DFT results

r²SCAN+rVV10 run on uncovered (111) face of nickel, surface Ni atom (bonded to 9 Ni, and to S of the adsorbate; 0.1 Å above the adsorbate-free surface's top heavy atom; one of 2 alike) beside reacted EtSH (split into C2H5S (on Ni) and H (on Ni)), surface concentration Γ = 1.20 nm⁻² (remark: other products may be lower) finished: shortest Ni-Ni bond distance = 2.40 Å, largest bond length d(Ni–Ni) = 2.61 Å, interatomic distance of the Ni-S bond (substrate to adsorbate) = 2.16 Å